Compound, Space group, Theory, Remark, Result
LaInAl, P63/mmc, optPBE-vdW, -, shear modulus (Hill average) 40.01 GPa; Young's modulus (Hill average) 97.24 GPa; elastic constant C11 118.9 GPa; elastic constant C12 30.39 GPa; elastic constant C13 40.50 GPa; elastic constant C33 66.37 GPa
HfWSi, Ima2, PET-OMat-S (machine-learned potential), -, shear modulus (Hill average) 83.00 GPa; Young's modulus (Hill average) 217.1 GPa; Poisson's ratio (Hill average) 0.308; longitudinal speed of sound in a polycrystal 4.764 km/s; transverse speed of sound in a polycrystal 2.511 km/s; elastic Debye temperature 328.9 K
Zn4Sn3GeN8, P1, PET-MAD-S 1.6 (machine-learned potential), -, shear modulus (Hill average) 75.80 GPa; Young's modulus (Hill average) 195.3 GPa; highest zone-centre vibration of the computed cell 695.1 cm⁻¹; energy of mixing from ZnGeN2 and ZnSnN2 in the Pna21 structure 10.19 meV/atom; Poisson's ratio (Hill average) 0.288; longitudinal speed of sound in a polycrystal 6.289 km/s
CuCdSn2Sb4, I-4, PET-OMat-S (machine-learned potential), -, shear modulus (Hill average) 12.05 GPa; Young's modulus (Hill average) 32.89 GPa; elastic constant C11 49.09 GPa; elastic constant C12 36.93 GPa; elastic constant C13 35.47 GPa; elastic constant C33 51.87 GPa
Ga4Al3Sb7, R3m, PET-OMAD-S (machine-learned potential), -, shear modulus (Hill average) 27.50 GPa; Young's modulus (Hill average) 69.22 GPa; elastic constant C11 89.77 GPa; elastic constant C12 29.17 GPa; elastic constant C13 23.75 GPa; elastic constant C33 96.87 GPa
CaAs2, P21/m, PET-OMat-S (machine-learned potential), -, shear modulus (Hill average) 28.23 GPa; Young's modulus (Hill average) 69.99 GPa; Poisson's ratio (Hill average) 0.240; longitudinal speed of sound in a polycrystal 4.270 km/s; transverse speed of sound in a polycrystal 2.499 km/s; elastic Debye temperature 289.0 K
YScSe2O6F2, Pm, SevenNet-0 (machine-learned potential), doubtful: the cell is unstable against strain in DFT, shear modulus (Hill average) 22.77 GPa; Young's modulus (Hill average) 60.97 GPa; Poisson's ratio (Hill average) 0.339; longitudinal speed of sound in a polycrystal 5.034 km/s; transverse speed of sound in a polycrystal 2.484 km/s; elastic Debye temperature 329.7 K
Ta2AgPdAl2, C2/m, SevenNet-l3i5 (machine-learned potential), -, shear modulus (Hill average) 62.39 GPa; Young's modulus (Hill average) 166.1 GPa; Poisson's ratio (Hill average) 0.331; longitudinal speed of sound in a polycrystal 4.811 km/s; transverse speed of sound in a polycrystal 2.419 km/s; elastic Debye temperature 318.2 K
Li2BaAsP, I4mm, PET-MAD-S 1.6 (machine-learned potential), -, shear modulus (Hill average) 39.95 GPa; Young's modulus (Hill average) 91.61 GPa; elastic constant C11 103.7 GPa; elastic constant C12 24.39 GPa; elastic constant C13 17.66 GPa; elastic constant C33 70.09 GPa
MgHg3Se4, P-43m, PET-OMAD-S (machine-learned potential), -, shear modulus (Hill average) 14.18 GPa; Young's modulus (Hill average) 38.81 GPa; elastic constant C11 59.60 GPa; elastic constant C12 44.18 GPa; elastic constant C44 21.30 GPa; Poisson's ratio (Hill average) 0.369
SrPbTeO6, P312, PET-OMAD-S (machine-learned potential), -, shear modulus (Hill average) 37.39 GPa; Young's modulus (Hill average) 97.28 GPa; elastic constant C11 176.8 GPa; elastic constant C12 91.76 GPa; elastic constant C13 46.25 GPa; elastic constant C33 84.94 GPa
Al4PN2Sb, P-4m2, MACE-MPA-0 (machine-learned potential), -, shear modulus (Hill average) 42.29 GPa; Young's modulus (Hill average) 113.1 GPa; elastic constant C11 158.0 GPa; elastic constant C12 90.81 GPa; elastic constant C13 95.91 GPa; elastic constant C33 161.7 GPa
BeHg2Zn2Te5, R3m, PET-OMat-S (machine-learned potential), -, shear modulus (Hill average) 17.69 GPa; Young's modulus (Hill average) 46.20 GPa; elastic constant C11 62.89 GPa; elastic constant C12 25.38 GPa; elastic constant C13 25.65 GPa; elastic constant C33 80.28 GPa
Cd4In6O12Te, I-43m, DFT (PBEsol), -, shear modulus (Hill average) 15.74 GPa; Young's modulus (Hill average) 44.16 GPa; elastic constant C11 91.32 GPa; elastic constant C12 67.27 GPa; elastic constant C44 18.86 GPa; highest zone-centre vibration of the computed cell 620.5 cm⁻¹
Ca6SeS4, C2/m, DFT (PBEsol), -, shear modulus (Hill average) 34.28 GPa; Young's modulus (Hill average) 83.79 GPa; highest zone-centre vibration of the computed cell 261.2 cm⁻¹; energy of mixing from Ca6S5 and Ca6Se5 in the C2/m structure 3.805 meV/atom; Poisson's ratio (Hill average) 0.222; longitudinal speed of sound in a polycrystal 5.925 km/s
ScAl5N6, P31m, PET-OMAD-S (machine-learned potential), -, shear modulus (Hill average) 97.02 GPa; Young's modulus (Hill average) 248.0 GPa; elastic constant C11 332.4 GPa; elastic constant C12 142.5 GPa; elastic constant C13 112.0 GPa; elastic constant C33 288.6 GPa
L12-ordered AgCu3, -, DFT (PBEsol), -, shear modulus (Hill average) 51.10 GPa; Young's modulus (Hill average) 137.7 GPa; elastic constant C11 186.8 GPa; elastic constant C12 131.9 GPa; elastic constant C44 77.34 GPa; Poisson's ratio (Hill average) 0.347
PtPdAgGa, P4mm, PET-OMat-S (machine-learned potential), -, shear modulus (Hill average) 46.29 GPa; Young's modulus (Hill average) 125.0 GPa; elastic constant C11 212.3 GPa; elastic constant C12 89.93 GPa; elastic constant C13 118.1 GPa; elastic constant C33 178.7 GPa
Ba2Hg3Ga, Pmm2, PET-OMat-S (machine-learned potential), doubtful: it relaxed to a cell whose proportions differ from the given one's by over 8%, shear modulus (Hill average) 8.26 GPa; Young's modulus (Hill average) 22.04 GPa; Poisson's ratio (Hill average) 0.335; longitudinal speed of sound in a polycrystal 2.056 km/s; transverse speed of sound in a polycrystal 1.024 km/s; elastic Debye temperature 106.4 K
Ca4SnPbTe6, C2/m, PET-OMAD-S (machine-learned potential), -, shear modulus (Hill average) 23.43 GPa; Young's modulus (Hill average) 58.61 GPa; highest zone-centre vibration of the computed cell 191.4 cm⁻¹; energy of mixing from Ca2SnTe3 and Ca2PbTe3 in the Immm structure 0.336 meV/atom; Poisson's ratio (Hill average) 0.251; longitudinal speed of sound in a polycrystal 3.594 km/s
Sc2TeSe3, P1, PET-OMat-S (machine-learned potential), -, shear modulus (Hill average) 21.11 GPa; Young's modulus (Hill average) 52.47 GPa; highest zone-centre vibration of the computed cell 271.4 cm⁻¹; energy of mixing from ScSe2 and ScTe2 in the C2/m structure 10.49 meV/atom; Poisson's ratio (Hill average) 0.242; longitudinal speed of sound in a polycrystal 3.618 km/s
MgZr4InC2, P-6m2, PET-MAD-S 1.6 (machine-learned potential), doubtful: the cell is unstable against strain in DFT, shear modulus (Hill average) 54.47 GPa; Young's modulus (Hill average) 135.5 GPa; elastic constant C11 199.1 GPa; elastic constant C12 50.33 GPa; elastic constant C13 39.86 GPa; elastic constant C33 144.6 GPa
barium aluminum tantalate (Ba2AlTaO6), Fm-3m, MACE-MPA-0+D3(BJ) (machine-learned potential), -, shear modulus (Hill average) 101.2 GPa; Young's modulus (Hill average) 253.2 GPa; Poisson's ratio (Hill average) 0.251; longitudinal speed of sound in a polycrystal 6.367 km/s; transverse speed of sound in a polycrystal 3.670 km/s; elastic Debye temperature 518.8 K
Sr2ZnGa3, Cm, PET-OMat-S (machine-learned potential), -, shear modulus (Hill average) 24.69 GPa; Young's modulus (Hill average) 60.97 GPa; Poisson's ratio (Hill average) 0.235; longitudinal speed of sound in a polycrystal 3.717 km/s; transverse speed of sound in a polycrystal 2.189 km/s; elastic Debye temperature 249.8 K
Al4BAs5, R3m, GFN1-xTB (tight binding), -, shear modulus (Hill average) 27.28 GPa; Young's modulus (Hill average) 73.43 GPa; elastic constant C11 118.2 GPa; elastic constant C12 62.78 GPa; elastic constant C13 50.98 GPa; elastic constant C33 151.4 GPa
HfFe5, F-43m, PET-OMat-S (machine-learned potential), -, shear modulus (Hill average) 68.92 GPa; Young's modulus (Hill average) 180.8 GPa; elastic constant C11 240.3 GPa; elastic constant C12 119.7 GPa; elastic constant C44 75.30 GPa; Poisson's ratio (Hill average) 0.312
RaAu2I6, I4/mmm, PET-MAD-S 1.6 (machine-learned potential), -, shear modulus (Hill average) 8.06 GPa; Young's modulus (Hill average) 21.99 GPa; Poisson's ratio (Hill average) 0.365; longitudinal speed of sound in a polycrystal 2.398 km/s; transverse speed of sound in a polycrystal 1.105 km/s; elastic Debye temperature 109.7 K
La2NiTe, R-3m, PET-OMat-S (machine-learned potential), -, shear modulus (Hill average) 13.02 GPa; Young's modulus (Hill average) 35.91 GPa; elastic constant C11 64.91 GPa; elastic constant C12 41.71 GPa; elastic constant C13 37.53 GPa; elastic constant C33 83.65 GPa
SrIrRhO6, P312, MACE-MPA-0 (machine-learned potential), -, shear modulus (Hill average) 30.34 GPa; Young's modulus (Hill average) 80.80 GPa; elastic constant C11 160.3 GPa; elastic constant C12 83.01 GPa; elastic constant C13 51.38 GPa; elastic constant C33 84.30 GPa
Cu2HgTiSe4, I-42m, PET-OMat-S (machine-learned potential), -, shear modulus (Hill average) 15.07 GPa; Young's modulus (Hill average) 41.63 GPa; elastic constant C11 70.86 GPa; elastic constant C12 52.08 GPa; elastic constant C13 52.39 GPa; elastic constant C33 72.47 GPa
Sr2LuAsO6, Fm-3m, MACE-MPA-0 (machine-learned potential), -, shear modulus (Hill average) 86.83 GPa; Young's modulus (Hill average) 217.4 GPa; elastic constant C11 292.2 GPa; elastic constant C12 72.83 GPa; elastic constant C44 74.24 GPa; highest zone-centre vibration of the computed cell 767.2 cm⁻¹
WTa2Pt, P4/mmm, EAM (force field), doubtful: it relaxed to a cell whose proportions differ from the given one's by over 8%, shear modulus (Hill average) 70.52 GPa; Young's modulus (Hill average) 190.0 GPa; elastic constant C11 334.3 GPa; elastic constant C12 131.2 GPa; elastic constant C13 170.1 GPa; elastic constant C33 254.1 GPa